compound	symmetry	system	experiment	method	remark	surface energy [J/m2]
NaAg₂Mg₂Ga₃S₈	Pc	(120) surface	-	r²SCAN	-	0.5
iridium platinum silicide IrPt₃Si₂	P6̄2m	(112̄3) surface	-	r²SCAN	-	1.6
Mn-Co-Sn compound Mn₂CoSn	Imm2	(100) surface	-	r²SCAN	-	1.3
Zr-Mn-Fe-Al compound Zr₂Mn₂FeAl	Cmcm	(111) surface	-	r²SCAN	-	2.0
Ru-Zr-Al compound Ru₂ZrAl	Fm3̄m	(110) surface	-	r²SCAN	-	2.2
calcium indium oxide (CaIn₂O₄)	P4₁22	(210) surface	-	r²SCAN	-	1.2
Zr₃C₂As₂	R3̄m	(0001) surface	-	r²SCAN	-	0.0
magnesiochromite (magnesium chromite)	-	(100) surface	-	r²SCAN	may be polar	2.0
rhodium(III) fluoride (RhF₃)	R3̄c	(112̄3) surface	-	r²SCAN	-	1.4
Sc-Zr-Ti-Al compound Sc₄Zr₂Ti₃Al₁₉	Pmmm	(117) surface	-	r²SCAN	-	1.4
potassium sodium oxide K₃NaO	Pm3̄m	(111) surface	-	r²SCAN	-	0.0
Li₈Ca₅MgSi₄N₁₂	C2/m	(001) surface	-	r²SCAN	-	1.1
NbGeSb	P4/nmm	(001) surface	-	r²SCAN	-	0.9
Pt2Zn	I4/mmm	(102) surface	-	r²SCAN	-	1.6
SrMnO3	Pm-3m	(110) surface	-	r²SCAN	-	1.4
indium zirconium nitride In₂Zr₇N₈	P6̄m2	(0001) surface	-	r²SCAN	-	0.3
Cs₄(NH₂)₂S	P4/mbm	(111) surface	-	r²SCAN+rVV10	perhaps lowered by a distortion	0.1
Ti2OsIr2Ge2	F-43m	(111) surface	-	r²SCAN	may be polar	1.9
Ru-Be compound Ru₃Be	P6₃/mmc	(101̄1) surface	-	r²SCAN	-	2.5
Pt-Co-Al compound Pt₂CoAl	P4/mmm	(111) surface	-	r²SCAN	-	1.7
BeGeSi₂₉N₄₀	Pm	(101̄) surface	-	r²SCAN	may be polar	2.6
diboron trioxide-I	-	(101̄0) surface	B2O3 (phase not stated): mean surface energy = 0.096 J/m² (solid)	r²SCAN	-	0.6
Li2V4O11	C2/m	(110) surface	-	r²SCAN+U+rVV10	-	0.3
ordered CdSn₀.₅Si₀.₅P₂	I4̄	(100) surface	-	r²SCAN	-	0.9
Na3BO3	P21/c	(012) surface	-	r²SCAN	-	0.6
Ta2N3	P-3m1	(0001) surface	-	r²SCAN	-	0.1
strontium carbodiimide (SrCN₂)	I4/mcm	(112) surface	-	r²SCAN	-	0.6
Fe₂O(NO₃)₄	C2	(110) surface	-	r²SCAN+U+rVV10	-	0.2
PbLa₃Sb₄Se₄S₈	P1	(201̄) surface	-	r²SCAN+rVV10	-	0.5
In-Sn-Bi compound In₂SnBi	P4mm	(203) surface	-	r²SCAN+rVV10	-	0.5
zirconium silicide Zr₂Si₃	Pmmn	(111) surface	-	GGA-PBEsol	-	1.8
CrICl	Pmmn	(021) surface	-	r²SCAN+rVV10	-	0.2